- C₃Hf₂Nb₂ in P1̄, neutral Hf interstitial, calculated in a cell of 35 atoms: DFT-PBEsol N(E) within ~0.4 eV of E_F 0.349 states/eV per atom